{"formula": "Pd5Ga3", "sg": "Pbam, no. 55", "case": "structure optimized with r2SCAN, axes chosen so that b > a > c", "xc": "LAK", "average Fermi velocity [×10⁵ m/s]": 5.15}
{"formula": "conversion of [Cu(CH2N5)(H2O)] to [Cu(CH2N5)2]⁻ in water by uptake of one CH2N5⁻ anion and loss of H2O", "case": "ligand, in any protonation state: 5-aminotetrazolate", "xc": "ωB97M-V/SMD//B3LYP-D4 with 12 explicit outer waters", "remark": "this method missed its lab check; the method's mean absolute error on like measurements is 1.8 log units", "log10 K_assoc at T = 25 °C": 7.0, "standard reaction Gibbs energy at 25 °C [kJ mol⁻¹]": -40.1}
{"formula": "HfSiO4 (hafnium orthosilicate)", "sg": "I41/amd, no. 141", "case": "Zn-for-Hf substitution (ZnHf)", "xc": "r²SCAN", "Bader charge on Zn for defect charge state q = 0 [e]": 1.46, "Bader charge on Zn for defect charge state q = -2 [e]": 1.47}
{"formula": "amorphous InGaZnO_x (In/Ga/Zn molar ratio 4/2/3)", "case": "O atom (bonded to 1 In, 1 Ga and 2 Zn; 2.86 Å from the defect) at interstitial H (charge -1; as H on metal; nearest metals In at 2.0 Å, In at 2.0 Å, In at 2.3 Å, Zn at 3.0 Å and Zn at 3.0 Å)", "xc": "LAK on r2SCAN geometries", "remark": "such values missed their lab check; a learned potential made the glass; usually not the lowest form at this charge; includes a lasting rearrangement of the glass", "electric quadrupole coupling constant C_Q of the O-17 nucleus [MHz]": 2.64}